Computed values

compound	case	theory	Se–Br interatomic distance [Å]
gaseous SeBr⁺	triplet, cation of: selenium monobromide	ωB97X-D3(BJ)	2.158